Computed values

PBEsol predicts that C on N's site in a stack of orthorhombic Hf0.5Zr0.5O2 between TiN(111) electrodes with 5.6 more O per nm² (1.1 Å inside the electrode from interface 1, at a site bonded to 6 Ti, 6.3×10¹³ per cm²) (remark: one site in one model; not checked against measurements) has a formation energy E$_{form}$ at the metal electrode's Fermi level (chemical potentials from graphite and the N$_{2}$ molecule) of 1.69 eV.
ωB97M-V//ωB97X-D3(BJ) gives dissociative electron ionisation of an isolated RhOBr$_{2}$ molecule into RhOBr⁺, atomic bromine and 2 outgoing electrons (remark: not checked against measurements; a ground state's spin is unsure) an E$_{th}$ (thermochemical, 0 K) of 11.93 eV.
r2SCAN on HSE06 geometries predicts that the N interstitial (N$_{\mathrm{i}}$) in 3C-silicon carbide (No. 216) (3C polytype, charge +2, spin 1/2, about C2v symmetry, nucleus: Si with 3 C at 1.83 to 1.86 Å and 1 N at 1.85 Å, 1.85 Å from the atom with the most spin, mean of 2 alike) (remark: the isotropic part lacks core polarization) has an isotropic hyperfine constant a(²⁹Si) of 10.6 MHz and an anisotropic ²⁹Si hyperfine constant b (A∥ = a + 2b) of -0.31 MHz.
PBEsol ΔSCF on r2SCAN+rVV10 geometries predicts that a C atom (in C8H8O2Ru; bonded to O and Ru, and to 3 Mo of the surface) of reacted tricarbonyl(1,3-cyclohexadiene)ruthenium (split into C8H8O2Ru (on Mo and O) and CO (on Mo)) on 0.5 ML O(3-fold hollow)/Mo(110)-(2×1) (at a coverage of 0.89/nm²) (remark: not checked against measurements; other products may be lower) has a core-level C 1s binding-energy shift (relative to C bonded to O and Ru in gaseous Ru(chd)(CO)3, after adding the adsorbate-free surface's work function) of -2.45 eV.
scalar-relativistic LDA gives an isolated pair of neutral Si and Pd atoms (lowest electronic state found, relative to the separate atoms) (remark: not checked against measurements) an interaction potential at an internuclear distance of 1.1 Å of 57.06 eV, an interaction potential at an internuclear distance of 1.2 Å of 33.64 eV, an interaction potential at an internuclear distance of 1.3 Å of 19.03 eV, an interaction potential at an internuclear distance of 1.4 Å of 9.791 eV, an interaction potential at an internuclear distance of 1.5 Å of 3.949 eV and an interaction potential at an internuclear distance of 1.6 Å of 0.256 eV.
r2SCAN predicts that H_i defect in amorphous In-Ga-Zn oxide, cation ratio In:Ga:Zn = 5:1:3 (charge state -1, OH group bound to Ga (1.89 Å) and In (2.16 Å) through O, H···O distance to the next O 1.67 Å) (remark: a learned potential made the glass; this method's wavenumbers just missed their lab check) has a harmonic vibrational frequency of the O-H stretch of 2842 1/cm, a r(O–H) of 1.010 Å and a Bader charge on H of 0.62 e.
HSE06 gives LaPt2B2C (I4/mmm) (r2SCAN structure) an average Fermi velocity of 7.20 ×10⁵ m/s.
r2SCAN predicts that an In atom (neighbours O at 2.07, 2.08, 2.28 and 2.40 Å; H at 1.81 Å; nearest metal Ga at 3.05 Å; 1.81 Å from the defect) at an O vacancy holding one H (charge +1; as H on metal; the missing O was bonded to 3 In and 1 Ga; nearest metals In at 1.9 Å, In at 2.5 Å, In at 2.6 Å, Ga at 2.7 Å and Zn at 3.0 Å) in In-Ga-Zn oxide (amorphous, 1:2:1 metal atomic ratio) (remark: such values missed their lab check, which had only other elements; a learned potential made the glass; includes a lasting rearrangement of the glass) has a ¹¹⁵In NQCC (C_Q) of 248 MHz and an asymmetry parameter η of the electric field gradient tensor of 0.19.